Calculated properties

breaking of the Si–N bond by two molecules of aqueous HF in a Si(NHSiH₃)(OH)₂-NHSiH₃ cluster representing silicon nitride, associative mechanism, 3 additional explicit waters, preformed etchant complex at 1 mol/L
functional: r2SCAN-D4/SMD//B3LYP-D4
remark: this method missed its lab check; the change with temperature is unreliable; ωB97M-V's Si-N barriers are far below those from measured etch rates
per-bond log10 TST rate (rate in s⁻¹) for 1 M preassociated etchant at T = 80 °C: 4.4

Ge-Si bond oxidation in an aqueous medium with H₂O₂ as the oxidizing agent (SiGe represented by a Ge(SiH₃)₂(OH)-SiH₃ cluster), 1 M etchant, +3 explicit H2O, multi-step oxidation
functional: LC-ωPBE-D3(BJ)/SMD//B3LYP-D4
remark: this method missed its lab check; the change with temperature is unreliable; ωB97M-V's barriers for Ge and SiGe are far above those from measured etch rates
common logarithm of the transition-state theory (TST) rate per bond per second in 1 molar etchant at 80 °C: -6.3

wet-etch cleavage of the Hf–O bond of Hf(OH)₃–OZr(OH)₃ (doped/mixed HfO₂ cluster model) by HF(aq) with H₃O⁺(aq), explicit solvation by 3 extra waters, 1 molar etchant in preassociated form, bond from metal to entering group formed first
functional: ωB97M-V/C-PCM//B3LYP-D4
remark: this method missed its lab check; the change with temperature is unreliable; the metal has fewer neighbors than in many solids, so may react far more easily than its film; the metal may hold too few waters; ωB97M-V's barriers on metals are below measured ones; forms with a further bridge, which can be much lower, were left out
per-bond log10 TST rate (rate in s⁻¹) for 1 M preassociated etchant at T = 80 °C: 4.4

the aqueous cleavage of the Si-Si bond of SiH2-Si on an edge of a ten-atom cage cut from silicon and capped with H, as on a (100) face (a cluster model of silicon) by water (helped by NH3), 3 further explicit waters, etchant at 1 mol/L, direct path with no adduct
functional: r2SCAN-D4/SMD//B3LYP-D4
remark: this method missed its lab check; the change with temperature is unreliable
common logarithm of the transition-state theory (TST) rate per bond per second in 1 molar etchant at 80 °C: 1.3

aqueous Si-O bond cleavage by HF in the silylated oxide or low-k film cluster model Si(OH)₃-OSi(CH₃)₃, extra explicit waters: 3, etchant: 1 M, mechanism: associative
functional: PBE0-D3(BJ)/SMD//B3LYP-D4
remark: this method missed its lab check; the change with temperature is unreliable
common logarithm of the transition-state theory (TST) rate per bond per second in 1 molar etchant at 80 °C: 1.8

cleavage of the Hf–O bond of the hafnium silicate cluster model Hf(OSiH₃)₂(OH)-OSiH₃ by OH⁻ in water, reactants plus 3 explicit H2O, etchant conc. 1 M, hydrolysis route
functional: ωB97M-V/C-PCM//B3LYP-D4
remark: this method missed its lab check; the change with temperature is unreliable; the metal has fewer neighbors than in many solids, so may react far more easily than its film; the metal may hold too few waters; ωB97M-V's barriers on metals are below measured ones; forms with a further bridge, which can be much lower, were left out
common logarithm of the transition-state theory (TST) rate per bond per second in 1 molar etchant at 80 °C: 2.3

wet-etch step in which aqueous H₃O⁺ cleaves the Si-Si bond of the Si cluster model SiH(SiH₃)F-SiH₃ by acid hydrolysis, extra explicit waters: 3, etchant: 1 M, mechanism: associative
functional: LC-ωPBE-D3(BJ)/SMD//B3LYP-D4
remark: this method missed its lab check; the change with temperature is unreliable; probably too high, as the hydronium must stay beside the bond
common logarithm of the transition-state theory (TST) rate per bond per second in 1 molar etchant at 80 °C: -13.7
common logarithm of the transition-state theory (TST) rate per bond per second in 1 molar etchant at 160 °C: -10.7

oxidation of the Si-Si bond in the silicon cluster model Si(SiH₃)₂(OH)-SiH₃ by H₂O₂ in aqueous solution, 1 M etchant, +4 explicit H2O, multi-step oxidation
functional: r2SCAN-D4/SMD//B3LYP-D4
remark: this method missed its lab check; the change with temperature is unreliable
common logarithm of the transition-state theory (TST) rate per bond per second in 1 molar etchant at 80 °C: 2.0

the aqueous cleavage of the Si-H bond of SiH(SiH3)2-H (a cluster model of silicon) by OH⁻ with N(CH3)4⁺, 3 further explicit waters, etchant at 1 mol/L, its parts already together, associative path
functional: ωB97M-V/SMD//B3LYP-D4
remark: this method missed its lab check; the change with temperature is unreliable; rough, as its top isn't a saddle
per-bond log10 TST rate (rate in s⁻¹) for 1 M preassociated etchant at T = 80 °C: 1.8

the aqueous cleavage of the Si-O bond of SiH(CH3)2-OSiH3 (a cluster model of a silylated oxide or low-k film) by HF, 3 further explicit waters, etchant at 1 mol/L, associative path
functional: PBE0-D3(BJ)/SMD//B3LYP-D4
remark: this method missed its lab check; the change with temperature is unreliable
common logarithm of the transition-state theory (TST) rate per bond per second in 1 molar etchant at 80 °C: -1.3

the aqueous cleavage of the In-N bond of In(OH)2(H2O)-NHIn(OH)2(H2O) (a cluster model of InN) by F⁻, 3 further explicit waters, etchant at 1 mol/L, a path on which the metal first binds the new group
functional: ωB97M-V/C-PCM//B3LYP-D4
remark: this method missed its lab check; the change with temperature is unreliable; the metal has fewer neighbors than in many solids, so may react far more easily than its film; the metal may hold too few waters; ωB97M-V's barriers on metals are below measured ones; forms with a further bridge, which can be much lower, were left out
common logarithm of the transition-state theory (TST) rate per bond per second in 1 molar etchant at 80 °C: 4.3

H₂PO₄⁻ attack in water that opens the Si(OH)₂O(SiH₂O) ring (a cluster mimicking strained SiO₂) at the Si–O bond of Si(OH)₂-O, extra explicit waters: 3, etchant: 1 M, mechanism: associative
functional: ωB97M-V/C-PCM//B3LYP-D4
remark: this method missed its lab check; the change with temperature is unreliable
common logarithm of the transition-state theory (TST) rate per bond per second in 1 molar etchant at 80 °C: 11.9
common logarithm of the transition-state theory (TST) rate per bond per second in 1 molar etchant at 160 °C: 10.3